We ran HSE06 on r2SCAN geometries on an H atom (neighbours Zn at 1.65 Å (which has 3 O), Ga at 1.80 Å (4 O); nearest O at 2.48 and 2.53 Å) at an O vacancy holding one H (charge +1; as H on metal; the missing O was bonded to 1 In and 2 Zn; nearest metals Zn at 1.8 Å, In at 2.2 Å, Zn at 2.3 Å, In at 2.8 Å and Ga at 3.1 Å) in amorphous InGaZnO$_{4}$ generated with a cooling rate of 270 K/ps (remark: such values missed their lab check, which had only other elements; a learned potential made the glass; includes a lasting rearrangement of the glass) and found that its ²H quadrupole coupling constant C_Q is 0.072 MHz and its η (EFG) is 0.17.

We ran transition-state theory on rev-vdW-DF2//r2SCAN+rVV10 on the reaction [C5H14NSi]* + HfCp2Cl2 → Cl* + [C5H14NSi]Hf(C5H5)2Cl* (HfCp2Cl2 = dichlorobis(cyclopentadienyl)hafnium) at a full inhibitor layer of (dimethylamino)trimethylsilane (bound by SiMe3(NMe2) → SiC5H14N* + ½ H2; 2.0 per nm²) on W (110), bare (1.48 nm² cell, gas at 10 Pa) (remark: not checked against measurements; the product can fall back, so it assumes a further step that takes 1 s; the top may be a constrained point on the way into the layer; with estimated vibrations) and found that its base-10 logarithm of the per-site net rate in s⁻¹ at 150 °C, assuming no competing reactions is -18.8, its base-10 logarithm of the per-site net rate in s⁻¹ at 250 °C, assuming no competing reactions is -18.0 and its base-10 logarithm of the per-site net rate in s⁻¹ at 350 °C, assuming no competing reactions is -17.5.